Simulation summary

compound; space group; case; theory; remark; result
electron attachment to an isolated Ru(OAc)3 molecule with dissociation into neutral Ru(OAc)2 and the OAc⁻ anion; -; -; r2SCAN-D4//ωB97X-D3(BJ); not checked against measurements; thermodynamic energy threshold E_thr at 0 K 0.42 eV
amorphous SiN:H network in which H makes up 20% of the atoms (Si44N62H26 cell); -; reaction Si-N + NH3 → Si-NH2 + H-N of one molecule with one Si-N bond, single typical site: bond length 1.72 Å, Si under attack with 4 N neighbors, departing N with 3 Si neighbors and angles to the bond of 123° and 147°; PBE0-D3(BJ) on r2SCAN+rVV10 geometries; "barely checked against measurements; the glass is a bond-switching model; other bonds change too; probably about 0.2 eV too low, to judge by coupled cluster on molecules; the attacked bond doesn't fully break"; "E(TS) − E(free molecule) − E(empty glass) 3.60 eV; barrier height from the molecule's lowest-energy configuration adjacent to the bond 3.91 eV"
HfO2:Ti (Pca2₁, Ti on 6.25% of cation sites); -; (111) epitaxial film, biaxial strain of +2%, alloy modelled by one Hf30Ti2O64 SQS, spatially uniform switching via a tetragonal structure; DFT (r2SCAN); "the same calculation in r2SCAN+rVV10 missed its lab check; the tetragonal structure is distorted; real films switch at far lower fields"; "ideal coercive field from the steepest point of the switching energy profile, forward 10.3 MV/cm; intrinsic coercive field from max. dE/dP along the path, backward switching 15.5 MV/cm"
SiO* → O* + Si* on Si-precovered Mo(110) (16.9 Si atoms/nm²); -; slab area 1.12 × 10⁻¹⁴ cm² per cell; RPBE//rev-vdW-DF2; "not checked against measurements; the surface itself rearranges; the layer rearranges into a higher form than its reference, and a lower one may exist"; reaction energy relative to isolated adsorbed species, without coadsorbate interactions -0.25 eV
β-Si3N4; -; point defect Ta(Si), +1 charge state, 1 × 10²⁰ defects per cm³, excluding scattering by free carriers, isotropic average; r2SCAN + T-matrix and Boltzmann transport; "this method missed its lab check on dopants that give free carriers; this method makes the pure crystal's conductivity far too high"; lattice thermal conductivity κ_L at 300 K in the mass-only approximation for defect scattering 68.6 W/(m·K)
reduced-density amorphous InGaZnO4 (ρ = 5.24 g cm⁻³); -; "O atom (neighbours Ga at 1.86 Å (which has 4 O), Ga at 1.91 Å (4 O), In at 2.30 Å (5 O); 3.17 Å from the defect) at an O vacancy (charge +1; the missing O was bonded to 1 In and 2 Zn; nearest metals Zn at 2.1 Å, Zn at 2.2 Å, In at 2.2 Å, Zn at 3.5 Å and In at 5.0 Å)"; LAK on r2SCAN geometries; "a learned potential made the glass; this form is never the stable one in HSE06"; "N_s↑ − N_s↓ in the atom's PAW sphere 0.006 electrons; atomic p spin population (PAW sphere) 0.035 electrons"
butanal adsorbed on bare Cu2O(111); -; intact molecule, surface coverage 0.81 nm^-2; HSE06-D3//r2SCAN+rVV10; -; adsorption energy, negative when adsorption is favourable -1.35 eV
NiSi; Pnma; vacancy-assisted titanium migration, substitutional on the Ni site, paired with a Ni vacancy, b < a < c setting; PBEsol on r2SCAN geometries; "the same calculation in r2SCAN missed its lab check; an upper bound"; E_a for diffusion at constant c_v 1.94 eV
the gas-phase dissociation WO2H(OiPr) → W(O)H(OiPr) + O; -; -; PBE0-D3(BJ)//ωB97X-D3(BJ); not checked against measurements; bond dissociation energy (BDE) at 0 K 7.27 eV
oxidative attack of Cl2 on the Si–Ge bond of the Si(GeH3)(OH)2–GeH3 cluster model of SiGe in water; -; 3 additional explicit water molecules, 1 M etchant, single-step oxidation; LC-ωPBE-D3(BJ)/SMD//B3LYP-D4; "this method missed its lab check; the change with temperature is unreliable; ωB97M-V's barriers for Ge and SiGe are far above those from measured etch rates"; log10 k (Eyring, per bond, k in s⁻¹, 80 °C, 1 M etchant) -2.2
w-AlN; -; (Va(Al)–H(i)) defect complex, charge -2, Cs symmetry, local vibrational mode: the highest of 3, mainly a stretch of N-H; DFT (r2SCAN); -; "v = 0 → 1 transition wavenumber in this mode's one-dimensional anharmonic potential 3053 1/cm; ν_anh(0→2) 5925 1/cm; ν_anh(0→1) with D replacing H 2264 1/cm; anharmonicity-corrected H/D isotopic wavenumber ratio 1.348; relative anharmonic correction to the harmonic frequency -5.4 %"
gaseous BaMe⁺; -; singlet, cation of: methylbarium; ωB97X-D3(BJ); -; "ZPE correction 0.900 eV; lowest harmonic vibrational frequency 449 1/cm; highest harmonic vibrational frequency 3041 1/cm"
amorphous In-Ga-Zn-O (In:Ga:Zn = 1:1:2); -; "O atom (bonded to 1 In and 3 Zn; 3.68 Å from the defect) at interstitial H (charge -1; as a hydroxyl; nearest metals Zn at 2.3 Å, In at 2.5 Å, In at 2.8 Å, Zn at 2.8 Å and Ga at 3.1 Å)"; LAK on r2SCAN geometries; "such values missed their lab check; a learned potential made the glass; it may ionize in a larger cell; metals trap two of the electrons, and in HSE06 such forms are almost never as stable as charge +1; includes a lasting rearrangement of the glass; the sign means little, as η is near 1"; ¹⁷O quadrupolar coupling constant C_Q 1.54 MHz
bond-breaking step that turns adsorbed CH3C(CH)OH into adsorbed CH3C(CH)O plus hydrogen adatom on Al/Rh-terminated RhAl(110); -; -; harmonic transition-state theory on optB88-vdW//rev-vdW-DF2; the same calculation in rev-vdW-DF2 missed its lab check on barriers; "log10 of the forward rate constant in s⁻¹ at 200 °C 11.0; log10 of the forward rate constant in s⁻¹ at 300 °C 11.4; log10 of the forward rate constant in s⁻¹ at 400 °C 11.7; base-10 logarithm of the per-site reverse rate constant in s⁻¹ at 300 °C and unit coverages 3.7"
reaction Rh(CH2CHCHCH2)(Cp)* → Rh(CH2CHCCH2)(Cp)* + H* on Rh(211); -; -; r2SCAN+rVV10//rev-vdW-DF2; "the same calculation in rev-vdW-DF2 missed its lab check; the slab's lower magnetic state isn't used"; "activation energy from the adsorbed reactant 1.00 eV; transition-state level on the energy profile, with the gas-phase reactant as zero -3.38 eV"
process PCl2Br(g) + e⁻ → PClBr(g) + Cl⁺(g) + 2e⁻; -; -; B2GP-PLYP-D3(BJ)//ωB97X-D3(BJ); not checked against measurements; thermodynamic energy threshold E_thr at 0 K 16.04 eV
Heusler AlScAu2; -; r2SCAN-relaxed structure; HSE06 + Boltzmann transport with a constant relaxation time; the same calculation in r2SCAN missed its lab check on Hall coefficients for a constant mean free path; ordinary Hall coefficient R_0 in the weak-field limit at 295 K (negative for electron-like carriers) 0.188 ×10⁻¹⁰ m³/C
gas-phase reaction HfCpCl3 + Si(OCH3)(OSiH3)3 → Hf(CH3O)Cl3 + Si(OSiH3)3(cyclo[CHCHCHCHCH]); -; "second reactant: a molecular model of a methoxy group; surface modeled: silica"; r2SCAN-D4//ωB97X-D3(BJ); "not checked against measurements; another of the model's groups binds in the highest saddle, which may lie too low"; enthalpy of the singlet transition state relative to the separated reactants at 298 K 149.1 kJ/mol
adsorbate-free Si(001)-(2×1) strained biaxially by −3.0% in the surface plane; -; "reaction Ge2H6(g) → GeH3* + GeH3* (dissociative adsorption; the two halves go to facing atoms of two dimer rows) at whichever two nearby dimer atoms give the lowest path (bare Si and bare Si), slab model with a 2.22 nm² lateral cell"; transition-state theory on HSE06-D3(BJ)//r2SCAN+rVV10; "r2SCAN+rVV10 missed its lab check on barriers; a state with two lone dangling bonds may have a lower, spin-polarized form"; "log10 of the number of barrier crossings per second per free site from the gas at 1 Torr, 400 °C 3.3; log10 of the number of barrier crossings per second per free site from the gas at 1 Torr, 600 °C 3.0; log10 of the number of barrier crossings per second per free site from the gas at 1 Torr, 800 °C 2.9; log10 of the number of barrier crossings per second per free site from the gas at 1 Torr, 1000 °C 2.8; common logarithm of the rate constant in s⁻¹ for the adsorbed reactant to cross the barrier at 400 °C 7.8; common logarithm of the rate constant in s⁻¹ for the adsorbed reactant to cross the barrier at 600 °C 8.9"
Zr on Mo's site beside a vacancy of Te in free-standing monolayer 2H-MoTe2; -; -; hybrid DFT (HSE06); such sites, shapes and spins missed their lab check; "separation between the Zr atom and its closest neighbour, Te, for q = -1 2.80 angstrom; Bader (QTAIM) charge of the Zr atom, q = -1 1.55 e; separation between the Zr atom and its closest neighbour, Te, for q = -2 2.82 angstrom; Bader (QTAIM) charge of the Zr atom, q = -2 1.56 e"
acac adlayer/Al3Sc(111) (Al/Sc termination); -; 2.03 nm² cell, acac: acetylacetonate; r2SCAN+rVV10//rev-vdW-DF2; "not checked against measurements; the surface itself rearranges; at best metastable in rev-vdW-DF2; may be far too high, as forms that rebuild the surface were set aside"; ΔE_f per adsorbate at θ = 4.4 nm⁻² (ref. CH4(g), H2O(g), H2(g)) 4.85 eV
gaseous VOBr3; -; name: tribromooxovanadium; ωB97M-V//ωB97X-D3(BJ); -; "E(cation, optimized) − E(cation, neutral geometry) -0.22 eV; anion relaxation energy (E_relaxed − E_neutral geometry) -0.50 eV"
CH2NH2/CoAl(110) with mixed Al/Co termination; -; -; rev-vdW-DF2; -; d_N–H of the adsorbed species 1.03 angstrom
wurtzite ZnO; P63mc; Cu on Zn's site next to interstitial Li, in its lowest form at each charge; DD-r2SCAN; not checked against measurements; "relaxation volume in charge state 0 7.8 Å^3; dE_f/dε for biaxial strain in the (001) plane, tension positive, q = 0 -40 meV/%; minimum ∂E_form/∂ε over orientations, uniaxial tension along [100] with lateral relaxation, charge state 0 -15 meV/%; strain sensitivity of the defect formation energy under [100] uniaxial tensile stress, signed maximum over orientations (q = 0) -2 meV/%"